Simulation summary

Fe4CoPdNi2 (space group Amm2); PET-OMat-S (machine-learned potential); formation energy 0.02 eV per atom
ordered SnS0.5Se1.5, ultrathin sheet; PET-OMAD-S (machine-learned potential); formation energy -0.35 eV per atom
tetragonal WMoCuAl5 (space group No. 123); PW91; formation energy -0.22 eV per atom
monoclinic Ag2ZnSiSe4 (space group No. 5), C2 order; r2SCAN+D3(BJ) (remark: doubtful: it includes the strain energy of another functional's geometry); formation energy -0.34 eV per atom
tetragonal ZrSiGe2 (space group No. 115); PBE; formation energy 0.33 eV per atom
orthorhombic Ti2NbVSi4 (space group No. 25); PBE; formation energy -0.41 eV per atom
tetragonal Sr2ZrTiO6 (space group No. 123); SevenNet-l3i5 (machine-learned potential); formation energy -3.15 eV per atom
orthorhombic ordered Sc0.5In0.5N (space group No. 65); rev-vdW-DF2; formation energy -0.96 eV per atom